ZrPtNiPd3 [R3m, No. 160] / EAM (force field) / maximum zone-centre phonon frequency ω_max of the modelled cell: 335.0 cm^-1
MgAg2Cu, (110)-cut slab, about 11 Å thick, with Li for the outermost Ag / LDA / workfunction: 3.37 eV
ZrAg5 [P4/mmm] / HISS / DOS within ~0.2 eV of EF: 0.455 states/eV per atom
MgTe [R-3m, No. 166], 2D slab, 2 layers / HSE12 / calculated VBM–CBM gap: 3.61 eV; vs experiment: bulk MgTe (zincblende, F-43m): band gap 3.4 eV (direct, low temperature)
PtPdSe4 [C2/m, No. 12], 2D slab, 1 layer / r2SCAN+SOC / calculated minimum vertical band gap: 1.034 eV
LaAu2ZnGa2 [P-3m1, No. 164], (11-20)-oriented surface, 8.7 Å film / HSE06 (remark: doubtful: it includes the strain energy of another functional's geometry) / surface energy per unit area: 1.01 J/m^2
Ca2Pd3AgSb4 [P-4m2, No. 115], V_Ca^0 center, 30-atom cell / r2SCAN / DOS within ~0.4 eV of EF: 0.429 states/eV per atom
Ga4Al2P3As3 [Pm, No. 6], Ga_As^0 center (site 2 of 3), 24-atom cell, from the pure elements / LDA (remark: doubtful: it includes the strain energy of another functional's geometry) / formation energy: 1.65 eV